Simulation summary

HSE06+D3(BJ) predicts that a missing W atom near the interface between an amorphous HfO₂ overlayer and monolayer WSe₂ (3.2 Å into the monolayer WSe2 from interface 1, at a site bonded to 6 Se) (remark: one site in one model; the carrier is trapped on other atoms nearby; the defect moves or rebonds away from this site; this method missed its lab check) has a transition level above valence band of monolayer WSe2 (+2/+1) of 0.29 eV, a transition level below conduction band of monolayer WSe2 (+2/+1) of 1.46 eV, a transition level above valence band of amorphous HfO2 (+2/+1) of 2.64 eV, a transition level below conduction band of amorphous HfO2 (+2/+1) of 2.91 eV, a transition level above valence band of monolayer WSe2 (+1/-1) of 0.63 eV and a transition level below conduction band of monolayer WSe2 (+1/-1) of 1.12 eV. r²SCAN+rVV10 gives the reaction F* + H* → HF(g) (recombinative desorption) at neighbouring atoms of two dimers in one row (Ge-F and Sn-H) on otherwise clean Ge(001)-2×1 (2.56 nm² cell) a F-H distance at the transition state (a bond that the reaction forms) of 1.33 Å, a Sn-H distance at the transition state (a bond that the reaction breaks) of 1.93 Å, a Ge-F distance at the transition state (a bond that the reaction breaks) of 1.97 Å and a lower bound on the transition state's imaginary frequency of 1065 cm-1.